Computed values

BiSe4V (#156) was studied in revPBE, where its N(E) within ~0.2 eV of EF equals 0.776 states/eV per atom, its spin polarization P close to the Fermi level equals 41.53 % and its largest local magnetic moment (spin contribution) equals 1.294 Bohr magnetons.

Within DFT (PBEsol), Be2CdN2 (#164) (in the unit cell of MgBe2N2) is found to have a static dielectric constant of 13.4.

AlAs6In5 (#156) (biaxially strained by -2.25% in the (0001) plane) was studied in DFT (PBE) (remark: doubtful: the gap is so narrow that the bands may be crossed or inverted), where its calculated min. direct gap equals 0.087 eV.

TaNb5C6 (P-6m2) was studied in PET-OMAD-S (machine-learned potential), where its elastic stiffness c44 equals 71.82 GPa, its Poisson's ratio νH in the Hill approximation equals 0.310, its isotropic aggregate VP equals 6.877 km s⁻¹, its polycrystalline transverse sound velocity equals 3.610 km s⁻¹ and its Debye characteristic temperature from elastic data equals 535.2 K.

Within DFT (PBEsol), Ca2ClP (#156) is found to have a lowest zone-centre optic mode frequency (negative when imaginary) of 95.81 cm-1, an orientationally averaged electronic relative permittivity εr,∞ of 4.908, a polarization-averaged long-wavelength refractive index of 2.215 and a linear birefringence (e-ray index minus o-ray index) of -0.277.

Al2Ga4P3Sb3 (#115) (under uniaxial strain of -1.2% in the [110] direction) was studied in GLLB-SC, where its directionally averaged hole effective mass (harmonic mean) equals 0.147 mₑ.

Within DFT (PBE), a 2D slab of BN (in-plane εxx = εyy = +1.5%) is found to have an ionisation energy of 5.88 eV.

CsH2PO4 (P21/m) (-4.5% uniaxial strain along [001]) was studied in HSE06 hybrid DFT, where its calculated VBM–CBM gap equals 7.17 eV.

ErHgSn (F-43m) was studied in WC, where its net magnetization equals 0.73 μ_B/atom.

Within HSEsol, thortveitite (Sc2Si2O7) (C2/m) is found to have a calculated min. direct gap of 6.436 eV.

RuSi2 (Fm-3m) (on the lattice of CoSi2) was studied in DFT (PBE), where its N(E) within ~0.2 eV of EF equals 0.606 states/eV per atom, its Fermi velocity averaged over the Fermi surface equals 6.398 10⁵ m/s, its elastic stiffness c11 equals 318.1 GPa, its elastic stiffness c12 equals 357.1 GPa and its elastic stiffness c44 equals -43.81 GPa.

Within DFT (PBEsol), SrFe2P4O14 (P-1) (+3% biaxial strain in the (001) plane, other dimensions held) (remark: not the ground state) is found to have a net magnetization of 0.48 μ_B/atom.